Calculated properties

compound, symmetry, functional, shortest distance from Sn to its first shell of neighbours [Å], longest distance from Sn to its first shell of neighbours [Å]
C2Ge2Si3Sn, Pm, DFT-r2SCAN, 2.225, 2.246
GeN8Si2Sn3, Pm, DFT-PBE, 1.988, 2.124
GeHfN4Sn2, Cm, DFT-PBE, 2.234, 2.303
Sn3CdO4, C2/m, rev-vdW-DF2, 2.163, 2.429
Ge4Si7Sn3, Cm, DFT-PBE, 2.575, 2.811
CoCu2Ni3Sn2, Pm, DFT-PBEsol, 2.607, 2.687
Ge7Sn, Cm, DFT-PBE, 2.623, 2.667
HfSSnTe3, Pm, r2SCAN+D3(BJ), 2.811, 3.326